Computed values

gaseous InMe2(NH3) (name: amminedimethylindium) was studied in ωB97M-V//ωB97X-D3(BJ), where its In 5p share of the extra electron's orbital in the fragmented anion equals 34 %, its In 5s share of the extra electron's orbital in the fragmented anion equals 32 %, its C 2p share of the extra electron's orbital in the fragmented anion equals 19 %, its H 1s share of the extra electron's orbital in the fragmented anion equals 5 %, its C 2s share of the extra electron's orbital in the fragmented anion equals 4 % and its share of the extra electron's orbital in the fragmented anion that lies outside the free atoms' occupied shells equals 6 %.